Relaxed structures from a DFT study of the etch step *RuCl + *Cl → RuCl2(g) (the Ru is an adatom, and takes Cl from the terrace) on RuAl(110) with 1.0 Cl per nm² on its terrace

They can include metastable forms and reference structures, such as a clean host or a free molecule. Learned potentials proposed many of the starting structures, and made any amorphous part.

A slab (Al32Cl2Ru33), relaxed in r2SCAN+rVV10 with the first 32 atoms held:
67
Lattice="11.9071 0 0 -5.9535 8.4196 0 0 0 22.5" pbc="T T F"
Al 1.488 0 6
Al 4.465 0 6
Al 7.442 0 6
Al 10.419 0 6
Ru 0 2.105 6
Ru 2.977 2.105 6
Ru 5.954 2.105 6
Ru 8.93 2.105 6
Al -1.488 4.21 6
Al 1.488 4.21 6
Al 4.465 4.21 6
Al 7.442 4.21 6
Ru -2.977 6.315 6
Ru 0 6.315 6
Ru 2.977 6.315 6
Ru 5.954 6.315 6
Ru 0 0 8.105
Ru 2.977 0 8.105
Ru 5.954 0 8.105
Ru 8.93 0 8.105
Al -1.488 2.105 8.105
Al 1.488 2.105 8.105
Al 4.465 2.105 8.105
Al 7.442 2.105 8.105
Ru -2.977 4.21 8.105
Ru 0 4.21 8.105
Ru 2.977 4.21 8.105
Ru 5.954 4.21 8.105
Al -4.465 6.315 8.105
Al -1.488 6.315 8.105
Al 1.488 6.315 8.105
Al 4.465 6.315 8.105
Al 1.422 4.215 10.122
Al 4.465 4.21 10.141
Al 7.508 4.215 10.122
Al 1.477 0.002 10.185
Al 4.465 0.005 10.19
Al 7.454 0.002 10.185
Al 10.419 0.005 10.236
Ru 0 2.093 10.185
Ru 2.985 2.126 10.244
Ru 5.946 2.126 10.244
Ru 8.931 2.093 10.185
Al -1.488 4.217 10.206
Ru -2.973 6.333 10.189
Ru -0.004 6.333 10.189
Ru 2.987 6.297 10.242
Ru 5.943 6.297 10.242
Al -1.488 2.171 12.247
Ru 2.909 4.18 12.239
Ru 6.022 4.18 12.239
Al 1.457 2.069 12.295
Al 7.473 2.069 12.296
Ru 0.025 4.215 12.292
Ru 8.906 4.215 12.292
Al -4.469 6.32 12.3
Al -1.488 6.297 12.301
Al 1.492 6.32 12.3
Ru -3.004 8.382 12.274
Ru 0.027 8.382 12.274
Ru -0.009 0.033 12.366
Ru 8.939 0.033 12.366
Al 4.465 1.986 12.398
Al 4.465 6.275 12.372
Ru 4.465 4.047 13.963
Cl 4.465 7.813 14.236
Cl 4.459 3.982 16.178

A slab (Al32Cl2Ru33, net moment 5.9 μB), relaxed in r2SCAN+rVV10 with the first 32 atoms held:
67
Lattice="11.9071 0 0 -5.9535 8.4196 0 0 0 22.5" pbc="T T F"
Al 1.488 0 6
Al 4.465 0 6
Al 7.442 0 6
Al 10.419 0 6
Ru 0 2.105 6
Ru 2.977 2.105 6
Ru 5.954 2.105 6
Ru 8.93 2.105 6
Al -1.488 4.21 6
Al 1.488 4.21 6
Al 4.465 4.21 6
Al 7.442 4.21 6
Ru -2.977 6.315 6
Ru 0 6.315 6
Ru 2.977 6.315 6
Ru 5.954 6.315 6
Ru 0 0 8.105
Ru 2.977 0 8.105
Ru 5.954 0 8.105
Ru 8.93 0 8.105
Al -1.488 2.105 8.105
Al 1.488 2.105 8.105
Al 4.465 2.105 8.105
Al 7.442 2.105 8.105
Ru -2.977 4.21 8.105
Ru 0 4.21 8.105
Ru 2.977 4.21 8.105
Ru 5.954 4.21 8.105
Al -4.465 6.315 8.105
Al -1.488 6.315 8.105
Al 1.488 6.315 8.105
Al 4.465 6.315 8.105
Al 1.424 4.215 10.115
Al 4.465 4.21 10.149
Al 7.506 4.215 10.115
Al 1.477 0.002 10.191
Al 4.465 0.006 10.177
Al 7.453 0.002 10.191
Al 10.419 0.007 10.229
Ru 0.002 2.093 10.186
Ru 2.985 2.126 10.244
Ru 5.946 2.126 10.243
Ru 8.928 2.093 10.186
Al -1.488 4.215 10.208
Ru -2.974 6.332 10.193
Ru -0.003 6.332 10.193
Ru 2.987 6.297 10.244
Ru 5.944 6.297 10.243
Al -1.488 2.184 12.243
Ru 2.883 4.184 12.247
Ru 6.047 4.184 12.247
Al 1.457 2.047 12.297
Al 7.473 2.047 12.297
Ru 0.046 4.213 12.294
Ru 8.884 4.213 12.294
Al -4.465 6.349 12.305
Al -1.488 6.272 12.3
Al 1.488 6.349 12.306
Ru -2.972 8.388 12.279
Ru -0.004 8.388 12.279
Ru 8.958 0.034 12.362
Ru 11.879 0.034 12.362
Al 4.465 2.026 12.39
Al 4.466 6.266 12.377
Ru 4.466 4.085 13.969
Cl 4.465 7.816 14.25
Cl 4.457 4.106 16.189

A slab (Al32Cl2Ru33), relaxed in r2SCAN+rVV10 with the first 32 atoms held:
67
Lattice="11.9071 0 0 -5.9535 8.4196 0 0 0 22.5" pbc="T T F"
Al 1.488 0 6
Al 4.465 0 6
Al 7.442 0 6
Al 10.419 0 6
Ru 0 2.105 6
Ru 2.977 2.105 6
Ru 5.954 2.105 6
Ru 8.93 2.105 6
Al -1.488 4.21 6
Al 1.488 4.21 6
Al 4.465 4.21 6
Al 7.442 4.21 6
Ru -2.977 6.315 6
Ru 0 6.315 6
Ru 2.977 6.315 6
Ru 5.954 6.315 6
Ru 0 0 8.105
Ru 2.977 0 8.105
Ru 5.954 0 8.105
Ru 8.93 0 8.105
Al -1.488 2.105 8.105
Al 1.488 2.105 8.105
Al 4.465 2.105 8.105
Al 7.442 2.105 8.105
Ru -2.977 4.21 8.105
Ru 0 4.21 8.105
Ru 2.977 4.21 8.105
Ru 5.954 4.21 8.105
Al -4.465 6.315 8.105
Al -1.488 6.315 8.105
Al 1.488 6.315 8.105
Al 4.465 6.315 8.105
Al 1.423 4.21 10.116
Al 4.464 4.209 10.144
Al 7.509 4.215 10.115
Al 1.485 0.002 10.194
Al 4.474 0.006 10.18
Ru -0.006 2.091 10.187
Ru 8.935 2.09 10.191
Al -1.486 4.21 10.207
Ru -2.976 6.33 10.186
Ru -0.007 6.328 10.184
Ru 2.987 6.294 10.235
Ru 5.949 6.294 10.236
Al 1.489 8.413 10.238
Al 4.455 8.413 10.172
Ru 2.981 2.128 10.251
Ru 5.956 2.128 10.262
Ru 2.893 4.172 12.248
Ru 6.036 4.223 12.245
Al 1.479 6.294 12.25
Ru 11.834 0.009 12.274
Al 1.463 2.018 12.305
Al 7.487 2.146 12.271
Al -1.498 2.166 12.282
Ru 0.035 4.197 12.293
Ru -3.002 4.251 12.29
Al -1.458 6.271 12.29
Al -4.475 6.378 12.303
Ru -2.941 8.366 12.275
Al 4.467 2.019 12.389
Al 4.44 6.331 12.387
Ru -0.012 8.359 12.369
Ru 2.999 8.41 12.375
Ru 4.484 4.11 13.949
Cl 7.408 0.708 14.182
Cl 4.553 3.557 16.095

A slab (Al32Cl2Ru33), relaxed in r2SCAN+rVV10 with the first 32 atoms held:
67
Lattice="11.9071 0 0 -5.9535 8.4196 0 0 0 22.5" pbc="T T F"
Al 1.488 0 6
Al 4.465 0 6
Al 7.442 0 6
Al 10.419 0 6
Ru 0 2.105 6
Ru 2.977 2.105 6
Ru 5.954 2.105 6
Ru 8.93 2.105 6
Al -1.488 4.21 6
Al 1.488 4.21 6
Al 4.465 4.21 6
Al 7.442 4.21 6
Ru -2.977 6.315 6
Ru 0 6.315 6
Ru 2.977 6.315 6
Ru 5.954 6.315 6
Ru 0 0 8.105
Ru 2.977 0 8.105
Ru 5.954 0 8.105
Ru 8.93 0 8.105
Al -1.488 2.105 8.105
Al 1.488 2.105 8.105
Al 4.465 2.105 8.105
Al 7.442 2.105 8.105
Ru -2.977 4.21 8.105
Ru 0 4.21 8.105
Ru 2.977 4.21 8.105
Ru 5.954 4.21 8.105
Al -4.465 6.315 8.105
Al -1.488 6.315 8.105
Al 1.488 6.315 8.105
Al 4.465 6.315 8.105
Al 4.555 4.215 10.082
Al 1.485 0.022 10.169
Al 4.467 0.002 10.194
Ru 5.957 2.096 10.188
Ru 8.926 2.094 10.2
Al -1.554 4.222 10.155
Al 1.449 4.21 10.169
Al 7.448 4.215 10.204
Ru -2.993 6.331 10.188
Ru 0.001 6.283 10.231
Ru 5.955 6.331 10.187
Al 1.475 8.41 10.157
Al 4.466 8.418 10.192
Ru -0.015 2.137 10.254
Ru 2.984 2.152 10.273
Ru 2.981 6.276 10.263
Ru 3.143 4.194 12.204
Ru 6.023 0.008 12.29
Al 10.378 1.945 12.316
Al 4.516 2.01 12.333
Al 7.436 2.163 12.278
Ru -2.955 4.249 12.334
Ru -0.176 4.23 12.345
Ru 5.906 4.21 12.28
Al 7.446 6.257 12.29
Al -1.515 6.424 12.267
Al 4.497 6.382 12.322
Ru -5.904 8.384 12.287
Ru -3.031 8.417 12.277
Ru 2.895 8.38 12.261
Al 1.461 2.083 12.372
Al 1.438 6.273 12.366
Ru 1.705 4.179 13.918
Cl -1.646 3.308 14.254
Cl 1.945 4.111 16.126

A slab (Al32Cl2Ru33, net moment 4.3 μB), relaxed in r2SCAN+rVV10 with the first 32 atoms held:
67
Lattice="11.9071 0 0 -5.9535 8.4196 0 0 0 22.5" pbc="T T F"
Al 1.488 0 6
Al 4.465 0 6
Al 7.442 0 6
Al 10.419 0 6
Ru 0 2.105 6
Ru 2.977 2.105 6
Ru 5.954 2.105 6
Ru 8.93 2.105 6
Al -1.488 4.21 6
Al 1.488 4.21 6
Al 4.465 4.21 6
Al 7.442 4.21 6
Ru -2.977 6.315 6
Ru 0 6.315 6
Ru 2.977 6.315 6
Ru 5.954 6.315 6
Ru 0 0 8.105
Ru 2.977 0 8.105
Ru 5.954 0 8.105
Ru 8.93 0 8.105
Al -1.488 2.105 8.105
Al 1.488 2.105 8.105
Al 4.465 2.105 8.105
Al 7.442 2.105 8.105
Ru -2.977 4.21 8.105
Ru 0 4.21 8.105
Ru 2.977 4.21 8.105
Ru 5.954 4.21 8.105
Al -4.465 6.315 8.105
Al -1.488 6.315 8.105
Al 1.488 6.315 8.105
Al 4.465 6.315 8.105
Al 4.541 4.212 10.098
Al 1.487 0.015 10.171
Al 4.466 0.002 10.194
Ru -0.009 2.129 10.249
Ru 5.955 2.096 10.188
Ru 8.928 2.096 10.202
Al -1.545 4.22 10.158
Al 1.459 4.209 10.177
Al 7.448 4.215 10.205
Ru -2.989 6.328 10.187
Ru 0.005 6.289 10.23
Ru 2.977 6.284 10.249
Ru 5.953 6.328 10.186
Al 1.478 8.413 10.164
Al 4.465 8.417 10.19
Ru 2.977 2.139 10.254
Ru 3.114 4.202 12.231
Ru 2.924 0.006 12.282
Ru 6.011 0.02 12.29
Al 4.502 2.036 12.32
Al 10.386 1.953 12.307
Al 7.44 2.157 12.276
Ru 5.911 4.208 12.285
Ru -2.948 4.254 12.335
Al 7.447 6.262 12.281
Al -1.517 6.426 12.262
Al 4.497 6.365 12.308
Ru -5.905 8.385 12.285
Ru 2.91 8.382 12.268
Al 1.468 2.107 12.375
Ru -0.145 4.239 12.351
Al 1.447 6.283 12.367
Ru 1.675 4.218 13.998
Cl -1.661 3.293 14.244
Cl 1.975 4.301 16.205

A slab (Al32Cl2Ru33, net moment 0.3 μB), relaxed in r2SCAN+rVV10 with the first 32 atoms held:
67
Lattice="11.9071 0 0 -5.9535 8.4196 0 0 0 22.5" pbc="T T F"
Al 1.488 0 6
Al 4.465 0 6
Al 7.442 0 6
Al 10.419 0 6
Ru 0 2.105 6
Ru 2.977 2.105 6
Ru 5.954 2.105 6
Ru 8.93 2.105 6
Al -1.488 4.21 6
Al 1.488 4.21 6
Al 4.465 4.21 6
Al 7.442 4.21 6
Ru -2.977 6.315 6
Ru 0 6.315 6
Ru 2.977 6.315 6
Ru 5.954 6.315 6
Ru 0 0 8.105
Ru 2.977 0 8.105
Ru 5.954 0 8.105
Ru 8.93 0 8.105
Al -1.488 2.105 8.105
Al 1.488 2.105 8.105
Al 4.465 2.105 8.105
Al 7.442 2.105 8.105
Ru -2.977 4.21 8.105
Ru 0 4.21 8.105
Ru 2.977 4.21 8.105
Ru 5.954 4.21 8.105
Al -4.465 6.315 8.105
Al -1.488 6.315 8.105
Al 1.488 6.315 8.105
Al 4.465 6.315 8.105
Al 1.425 4.211 10.115
Al 4.464 4.208 10.148
Al 7.508 4.215 10.115
Al 1.485 0.002 10.193
Al 4.474 0.006 10.178
Ru -0.006 2.092 10.189
Ru 2.981 2.127 10.247
Ru 8.933 2.09 10.192
Al -1.486 4.21 10.208
Ru -2.976 6.331 10.187
Ru -0.007 6.329 10.185
Ru 2.988 6.295 10.235
Ru 5.949 6.294 10.239
Al 1.488 8.413 10.233
Al 4.455 8.414 10.174
Ru 5.954 2.127 10.259
Al 1.473 6.3 12.25
Ru 11.836 0.009 12.279
Al 1.465 2.018 12.304
Al 7.483 2.147 12.271
Al -1.499 2.164 12.282
Ru 0.039 4.194 12.295
Ru 2.888 4.18 12.253
Ru 6.041 4.233 12.251
Ru -3.004 4.251 12.292
Al -1.458 6.269 12.288
Al -4.468 6.386 12.304
Ru -2.933 8.375 12.277
Al 4.468 2.04 12.387
Al 4.437 6.329 12.388
Ru -0.016 8.364 12.368
Ru 2.994 8.408 12.371
Ru 4.484 4.119 13.965
Cl 7.404 0.719 14.187
Cl 4.553 3.651 16.135

A slab (Al32Cl2Ru33, net moment 0.3 μB), relaxed in r2SCAN+rVV10 with the first 32 atoms held:
67
Lattice="11.9071 0 0 -5.9535 8.4196 0 0 0 22.5" pbc="T T F"
Al 1.488 0 6
Al 4.465 0 6
Al 7.442 0 6
Al 10.419 0 6
Ru 0 2.105 6
Ru 2.977 2.105 6
Ru 5.954 2.105 6
Ru 8.93 2.105 6
Al -1.488 4.21 6
Al 1.488 4.21 6
Al 4.465 4.21 6
Al 7.442 4.21 6
Ru -2.977 6.315 6
Ru 0 6.315 6
Ru 2.977 6.315 6
Ru 5.954 6.315 6
Ru 0 0 8.105
Ru 2.977 0 8.105
Ru 5.954 0 8.105
Ru 8.93 0 8.105
Al -1.488 2.105 8.105
Al 1.488 2.105 8.105
Al 4.465 2.105 8.105
Al 7.442 2.105 8.105
Ru -2.977 4.21 8.105
Ru 0 4.21 8.105
Ru 2.977 4.21 8.105
Ru 5.954 4.21 8.105
Al -4.465 6.315 8.105
Al -1.488 6.315 8.105
Al 1.488 6.315 8.105
Al 4.465 6.315 8.105
Al 1.425 4.21 10.115
Al 7.508 4.214 10.115
Al 1.485 0.002 10.193
Al 4.474 0.006 10.177
Ru -0.005 2.091 10.189
Ru 2.981 2.126 10.246
Ru 8.934 2.089 10.192
Al -1.486 4.209 10.207
Al 4.464 4.207 10.151
Ru -2.976 6.33 10.187
Ru -0.008 6.328 10.185
Ru 2.987 6.294 10.236
Ru 5.949 6.293 10.239
Al 1.487 8.412 10.232
Al 4.456 8.413 10.175
Ru 5.955 2.126 10.258
Al 1.47 6.3 12.25
Ru 11.839 0.01 12.28
Al 1.466 2.021 12.304
Al 7.482 2.148 12.271
Al -1.5 2.161 12.282
Ru 0.037 4.194 12.294
Ru 2.887 4.183 12.256
Ru 6.044 4.236 12.253
Ru -3.002 4.25 12.292
Al -1.458 6.271 12.287
Al -4.464 6.388 12.304
Ru -2.931 8.379 12.277
Al 4.469 2.049 12.385
Al 4.438 6.333 12.388
Ru -0.019 8.367 12.368
Ru 2.991 8.409 12.37
Ru 4.484 4.135 13.965
Cl 7.403 0.72 14.188
Cl 4.552 3.72 16.145

A slab (Al32Cl2Ru33, net moment 4.9 μB), relaxed in r2SCAN+rVV10 with the first 32 atoms held:
67
Lattice="11.9071 0 0 -5.9535 8.4196 0 0 0 22.5" pbc="T T F"
Al 1.488 0 6
Al 4.465 0 6
Al 7.442 0 6
Al 10.419 0 6
Ru 0 2.105 6
Ru 2.977 2.105 6
Ru 5.954 2.105 6
Ru 8.93 2.105 6
Al -1.488 4.21 6
Al 1.488 4.21 6
Al 4.465 4.21 6
Al 7.442 4.21 6
Ru -2.977 6.315 6
Ru 0 6.315 6
Ru 2.977 6.315 6
Ru 5.954 6.315 6
Ru 0 0 8.105
Ru 2.977 0 8.105
Ru 5.954 0 8.105
Ru 8.93 0 8.105
Al -1.488 2.105 8.105
Al 1.488 2.105 8.105
Al 4.465 2.105 8.105
Al 7.442 2.105 8.105
Ru -2.977 4.21 8.105
Ru 0 4.21 8.105
Ru 2.977 4.21 8.105
Ru 5.954 4.21 8.105
Al -4.465 6.315 8.105
Al -1.488 6.315 8.105
Al 1.488 6.315 8.105
Al 4.465 6.315 8.105
Al 1.486 0 10.181
Al 4.467 0 10.182
Al 7.459 0.001 10.214
Al 10.401 0.001 10.215
Ru 0 2.105 10.187
Ru 2.977 2.101 10.197
Ru 5.953 2.104 10.187
Ru 8.93 2.11 10.198
Al -1.485 4.21 10.18
Al 1.505 4.209 10.214
Al 4.449 4.209 10.214
Al 7.439 4.21 10.181
Ru -2.977 6.314 10.184
Ru -0.005 6.315 10.189
Ru 2.977 6.315 10.209
Ru 5.958 6.315 10.189
Al 1.444 6.313 12.245
Al 4.509 6.315 12.245
Ru 0.033 0.022 12.281
Ru 5.923 0.023 12.282
Al 1.495 2.103 12.261
Al 4.458 2.101 12.261
Al 7.448 2.108 12.262
Al 10.413 2.105 12.261
Ru -2.975 4.23 12.281
Ru -0.033 4.187 12.282
Ru 5.985 4.187 12.281
Al -4.464 6.313 12.274
Al -1.489 6.316 12.273
Ru -2.978 8.399 12.283
Ru 8.929 0.005 12.445
Ru 2.978 4.204 12.445
Ru 2.976 6.315 14.187
Cl 8.925 0.122 14.872
Cl 2.975 4.087 14.871

A slab (Al32Cl2Ru33, net moment 4.8 μB), relaxed in r2SCAN+rVV10 with the first 32 atoms held:
67
Lattice="11.9071 0 0 -5.9535 8.4196 0 0 0 22.5" pbc="T T F"
Al 1.488 0 6
Al 4.465 0 6
Al 7.442 0 6
Al 10.419 0 6
Ru 0 2.105 6
Ru 2.977 2.105 6
Ru 5.954 2.105 6
Ru 8.93 2.105 6
Al -1.488 4.21 6
Al 1.488 4.21 6
Al 4.465 4.21 6
Al 7.442 4.21 6
Ru -2.977 6.315 6
Ru 0 6.315 6
Ru 2.977 6.315 6
Ru 5.954 6.315 6
Ru 0 0 8.105
Ru 2.977 0 8.105
Ru 5.954 0 8.105
Ru 8.93 0 8.105
Al -1.488 2.105 8.105
Al 1.488 2.105 8.105
Al 4.465 2.105 8.105
Al 7.442 2.105 8.105
Ru -2.977 4.21 8.105
Ru 0 4.21 8.105
Ru 2.977 4.21 8.105
Ru 5.954 4.21 8.105
Al -4.465 6.315 8.105
Al -1.488 6.315 8.105
Al 1.488 6.315 8.105
Al 4.465 6.315 8.105
Al 1.505 0 10.215
Al 4.448 0.001 10.214
Al 7.439 0 10.181
Al 10.422 0 10.181
Ru -0.006 2.105 10.19
Ru 2.977 2.105 10.209
Ru 5.959 2.105 10.19
Ru 8.93 2.105 10.186
Al -1.485 4.21 10.181
Al 1.505 4.209 10.215
Al 4.449 4.209 10.215
Al 7.438 4.21 10.181
Ru -2.977 6.31 10.197
Ru 0 6.315 10.186
Ru 2.977 6.319 10.197
Ru 5.954 6.315 10.186
Al 1.443 2.105 12.245
Al 4.51 2.105 12.245
Ru 8.93 0.022 12.281
Al -1.488 2.104 12.276
Al 7.441 2.105 12.276
Ru -0.032 4.232 12.282
Ru 5.985 4.232 12.282
Ru 8.931 4.188 12.281
Al -4.458 6.312 12.26
Al -1.495 6.312 12.26
Al 1.495 6.317 12.26
Al 4.459 6.317 12.26
Ru 0.032 8.397 12.282
Ru 5.922 8.397 12.282
Ru 2.977 4.215 12.445
Ru -2.977 8.415 12.445
Ru 2.977 2.105 14.187
Cl 2.979 4.333 14.872
Cl -2.974 8.297 14.872

A slab (Al32Cl2Ru33, net moment 2 μB), relaxed in r2SCAN+rVV10 with the first 32 atoms held:
67
Lattice="11.9071 0 0 -5.9535 8.4196 0 0 0 22.5" pbc="T T F"
Al 1.488 0 6
Al 4.465 0 6
Al 7.442 0 6
Al 10.419 0 6
Ru 0 2.105 6
Ru 2.977 2.105 6
Ru 5.954 2.105 6
Ru 8.93 2.105 6
Al -1.488 4.21 6
Al 1.488 4.21 6
Al 4.465 4.21 6
Al 7.442 4.21 6
Ru -2.977 6.315 6
Ru 0 6.315 6
Ru 2.977 6.315 6
Ru 5.954 6.315 6
Ru 0 0 8.105
Ru 2.977 0 8.105
Ru 5.954 0 8.105
Ru 8.93 0 8.105
Al -1.488 2.105 8.105
Al 1.488 2.105 8.105
Al 4.465 2.105 8.105
Al 7.442 2.105 8.105
Ru -2.977 4.21 8.105
Ru 0 4.21 8.105
Ru 2.977 4.21 8.105
Ru 5.954 4.21 8.105
Al -4.465 6.315 8.105
Al -1.488 6.315 8.105
Al 1.488 6.315 8.105
Al 4.465 6.315 8.105
Al 1.485 0.003 10.207
Ru -0.005 2.11 10.194
Ru 2.978 2.099 10.199
Ru 5.962 2.091 10.205
Ru 8.932 2.092 10.192
Al -1.498 4.204 10.18
Al 1.502 4.193 10.203
Al 4.455 4.194 10.213
Al 7.442 4.206 10.166
Ru -2.985 6.314 10.188
Ru -0.023 6.314 10.177
Ru 2.988 6.321 10.225
Ru 5.962 6.305 10.18
Al -1.476 8.417 10.213
Al 1.479 8.406 10.228
Al 4.49 8.419 10.16
Al 7.47 2.097 12.244
Al 1.386 6.202 12.163
Ru 3 0.011 12.285
Ru 11.863 0.017 12.291
Al 1.5 2.083 12.291
Al 4.481 2.124 12.261
Al 10.376 2.117 12.291
Ru -0.044 4.143 12.275
Ru 6.017 4.214 12.275
Ru 8.895 4.238 12.281
Al -1.499 6.308 12.26
Al 4.517 6.291 12.265
Al -4.475 6.386 12.288
Ru 2.992 4.184 12.374
Ru 3.038 8.399 12.385
Ru 0.023 8.399 12.462
Ru 2.012 7.37 14.171
Cl 3.2 5.402 14.619
Cl 6.315 0.4 14.841
